Simulation summary

unsupported (110) nanosheet comprising 7 cationic layers of t-HfO<sub>2</sub> (P42/nmc), indices based on a 3.6 × 3.6 × 5.2 Å unit cell, bare surfaces, symmetry preserved | r2SCAN+rVV10 (remark: not checked against measurements; keeps its phase only while its symmetry is held) | mean bond length of O bound to 2 cations (at the surface): 2.03 Å | mean Bader charge of O bound to 2 cations (at the surface): -1.26 e | mean bond length of O bound to 4 cations (at the surface): 2.24 Å | mean Bader charge of O bound to 4 cations (at the surface): -1.33 e
a free-standing (110) film of 5 cation layers cut from tetragonal (P42/nmc) ZrO2, indexed on a 3.6 × 3.6 × 5.2 Å cell, bare, held to its symmetry | r2SCAN+rVV10 (remark: not checked against measurements; keeps its phase only while its symmetry is held) | mean bond length of O bound to 2 cations (at the surface): 2.05 Å | mean Bader charge of O bound to 2 cations (at the surface): -1.27 e | mean bond length of O bound to 4 cations (at the surface): 2.25 Å | mean Bader charge of O bound to 4 cations (at the surface): -1.35 e
free-standing Hf<sub>0.5</sub>Zr<sub>0.5</sub>O<sub>2</sub> slab (parent phase: polar orthorhombic Pca21, orientation: (111), cation layers: 8), polarization along the c axis, alternating Hf/Zr layers, bare surfaces | r2SCAN+rVV10 (remark: not checked against measurements) | mean bond length of O bound to 2 cations (at the polarization's negative face): 1.99 Å | mean Bader charge of O bound to 2 cations (at the polarization's negative face): -1.25 e | mean bond length of O bound to 3 cations (at the polarization's negative face): 2.14 Å | mean Bader charge of O bound to 3 cations (at the polarization's negative face): -1.34 e | mean bond length of O bound to 4 cations (at the polarization's negative face): 2.20 Å | mean Bader charge of O bound to 4 cations (at the polarization's negative face): -1.33 e